DFT results

siloxane-terminated α-quartz SiO2(0001) surface, surface Si atom (bonded to 4 O, and to N of the adsorbate; 0.1 Å above the adsorbate-free surface's top heavy atom) beside the adsorbed product of the step Hf(NEtMe)4 → Hf(NEtMe)3* + NEtMe*, adsorption density 0.70 nm⁻²
functional: PBEsol ΔSCF on r²SCAN+rVV10 geometries
remark: its lab check passed, but had no case like this; the product may have lower forms
core-level Si 2p3/2 binding energy (from the vacuum level of the adsorbate-free surface, calibrated to one measured line): 108.13 eV
core-level Si 2p3/2 binding-energy shift (relative to the substrate's own line): -0.61 eV

Cl on O's site in amorphous In-Zn oxide (In:Zn = 1:3), at an O site originally bonded to Zn at 1.92 Å, Zn at 2.15 Å, In at 2.17 Å, In at 2.43 Å
functional: HSE
remark: a learned potential made the glass; not checked against measurements; one site in one model; includes a lasting rearrangement of the glass
reaction energy of filling the O vacancy (negative if favourable) (from ½Cl2, charge 0 when empty and +1 when filled, Fermi level at the conduction band minimum): -1.88 eV
reaction energy of filling the O vacancy (negative if favourable) (from ½Cl2, charge +2 when empty and +1 when filled, Fermi level at the conduction band minimum): -1.75 eV

argutite (germanium(IV) oxide), diffusion of interstitial calcium, path: the lowest for long-range travel along one line, charge +2
functional: r²SCAN
remark: a rival form or path lies close; not checked against measurements
migration barrier at a hydrostatic volume change of -1.5%: 0.429 eV
migration barrier at a hydrostatic volume change of +1.5%: 0.332 eV
migration barrier at -2% biaxial strain in the (001) plane: 0.778 eV
migration barrier at -1% strain under uniaxial stress along [100] in the most favourable orientation: 0.574 eV
migration barrier at +1% strain under uniaxial stress along [100] in the most favourable orientation: 0.424 eV

gaseous Sn(CH3S)Cl3
functional: ωB97X-D3(BJ)
dipole moment: 2.65 D

isolated Sb atom on a suspended pristine InSe monolayer
functional: HSE06+rVV10 on r²SCAN+rVV10 geometries
remark: the same calculation in r2SCAN+rVV10 missed its lab check
binding energy (at its deepest site, against the free atom, positive if bound): 0.48 eV

bare (100) surface of TiN, ordered monolayer of the carboxylic acid C12H25NO2 (R-COOH → RCOO* + ½ H2, R = 11-aminoundecyl), 3.74 × 10¹⁴ molecules/cm², 1 per cell
functional: r²SCAN+rVV10 on rev-vdW-DF2 geometries
remark: not checked against measurements
reaction energy per molecule (from the uncoated surface and the gas, negative if favourable): -3.51 eV
work function of the uncoated surface: 2.80 eV

amorphous In-Ga-Zn oxide (In:Ga:Zn = 1:4:1), Ga atom (bonded to 4 O; 3.21 Å from the defect) at interstitial H (charge -1; as H on metal; nearest metals Ga at 1.6 Å, Zn at 2.7 Å, Ga at 3.1 Å, Ga at 3.2 Å and Zn at 3.3 Å)
functional: r²SCAN
remark: not checked against measurements; a learned potential made the glass; usually not the lowest form at this charge; without the cell's charged background, about 0.2 eV higher per unit of positive charge; with the core hole its sign may differ
initial-state Ga 1s binding-energy shift (relative to its element's mean in the defect-free film): -0.16 eV
initial-state Ga 1s binding-energy shift (relative to the same atom without the defect): 0.02 eV

O occupying an interstitial site at an asymmetric Σ = 75 grain boundary (52.2°, boundary planes (3 -4 0) and (2 -11 10)) in CsCl-type NiAl, stability rank 17 (of 141 sites, from the most stable down) by ML interatomic potential, 0.81 solute atoms per nm² of area
functional: RPBE
remark: not checked against measurements; counted from an added atom in the bulk, though it's lower there on a host's site; may depend on the cell's size
segregation energy from an interstitial site in bulk NiAl (negative if bound): -1.18 eV

a single Ti adatom on monolayer MoS2 under 3% of biaxial tension
functional: GGA-PBEsol
remark: the same calculation in r2SCAN+rVV10 missed its lab check on barriers; assumes that the spin changes freely along the path; functionals disagree on its spin
hopping diffusion barrier in the easiest direction: 0.892 eV

barium and niobium co-doped tetragonal-phase ZrO2 (P42/nmc), at 6.25% and 12.5% of cation sites, respectively, zero external stress, random alloy modelled by one Zr26Nb4Ba2O64 SQS
functional: r²SCAN+rVV10
remark: the tetragonal cell is distorted, and is tetragonal only on average
volume per cation site: 35.18 Å³

bcc Mo asymmetric Σ75 (3 -4 0)/(2 -11 10) GB, 52.2° misorientation, with interstitial S, stability rank 85 (of 93 sites, from the most stable down) by ML interatomic potential, 0.67 solute atoms per nm² of area
functional: LAK + Landauer transport
remark: the same calculation in r2SCAN missed its lab check on pure metals' clean boundaries; the solute changed the boundary's structure
specific resistance added to the clean boundary's: 0.111 fΩ m²
specific resistance: 1.11 fΩ m²
mean electron reflection probability (incident from the (3 -4 0) grain): 56.1 %
mean electron reflection probability (incident from the (2 -11 10) grain): 55.4 %
Landauer conductance per area: 0.5025 ×10¹⁵ S/m²

amorphous In-Zn oxide (In:Zn = 1:5), Zn atom (bonded to 4 O at 1.94 to 2.04 Å), defect-free, quenched sample 4
functional: r²SCAN
remark: such values missed their lab check; a learned potential made the glass
quadrupole coupling C_Q of ⁶⁷Zn: -8.5 MHz
field-gradient asymmetry η: 0.87